First-principles data

Task: estimate the r²SCAN result for H interstitial near the amorphous HfO2/amorphous InGaZn4O7 interface (host a-InGaZn4O7, depth from interface 2: 1.6 Å, bonded neighbors: 1 O at q = +1, 1 Hf and 2 Zn at q = -1) (remark: one site in one model; one charge is only metastable; its depth differs with its charge; the same calculation in HSE06 missed its lab check).
Answer: thermodynamic transition level ε(+1/-1) relative to the valence band maximum of amorphous InGaZn4O7 2.80 eV